DFT results

dimerized Si(100)-(2×1) with one terminal Si-F bond per dimer atom, etch step (*Si)2(*SiF)Si• + FNO(g) → (*Si)2(*SiF)SiF + NO(g) (the dangling bond taking F from FNO), lateral cell size: 1.18 nm² by HSE06-D3(BJ)//r²SCAN+rVV10 (remark: its k-points omit Γ, so the gap may be too wide) => calculated band gap of the thin slab before the reaction step, including surface states 1.44 eV, E_HOMO − E_vac of the slab before reaction -6.73 eV, lowest unoccupied orbital energy of the initial slab on the absolute vacuum scale -5.29 eV